Simulation summary

Compound	Space group	System	Theory	Remark	Result
ordered CuS0.8Te0.2	I-4, no. 82	-	DFT-PBEsol	-	density of states N(E) averaged over approximately E_F ± 0.2 eV 0.759 states/eV per atom
Mo3S4	R-3	+1.5% shear strain between [11-20] and [0001]	MACE-MPA-0 (machine-learned potential)	-	E_strained − E_unstrained 0.266 meV atom⁻¹; τ 0.307 GPa
RhSn	Pnma	-2.4% biaxial strain in the (100) plane	DFT-PBEsol	-	density of states N(E) averaged over approximately E_F ± 0.2 eV 0.486 states/eV per atom; E_strained − E_unstrained 9.542 meV atom⁻¹; average in-plane stress (tensile positive) -3.234 GPa
Cu2 Sn2 Y1	P4/nmm, no. 129	-	DFT (LDA)	-	density of states N(E) averaged over approximately E_F ± 0.2 eV 0.333 states/eV per atom
SnGeSi7C3	Cm	-1.5% biaxial strain in the (001) plane	PET-OMat-S (machine-learned potential)	-	E_strained − E_unstrained 4.882 meV atom⁻¹; average in-plane stress (tensile positive) -3.277 GPa
Cu1 Mo1 Ti6	Pmmm, no. 47	-	DFT-r2SCAN	-	K_0 127 GPa
Cu1 Zn7	R-3m, no. 166	-	DFT-PBEsol	-	density of states N(E) averaged over approximately E_F ± 0.4 eV 0.276 states/eV per atom
tin(IV) sulfide	-	2D slab, +1.2% equibiaxial in-plane strain	DFT-PBEsol	without LO-TO splitting	highest-frequency Γ mode without LO–TO splitting 348 cm⁻¹
Ba4 Ga6 O12 S1	I-43m, no. 217	-	SevenNet-l3i5+D3(BJ) (machine-learned potential)	-	cell volume per atom 20.2 Å^3/atom
Ag1 Al1 Hg2 Se4	I-42m, no. 121	-	PBEsol+D3(BJ)	doubtful: the gap is so narrow that the bands may be crossed or inverted	calculated E_gap 0.03 eV
Cu1 In1 Pd2	P4/mmm, no. 123	-	r²SCAN+rVV10	-	cell volume per atom 15.0 Å^3/atom
CdZn4S2Se3	Imm2	-2% biaxial strain in the (100) plane	DFT-PBEsol	-	cell volume per atom 21.6 Å^3/atom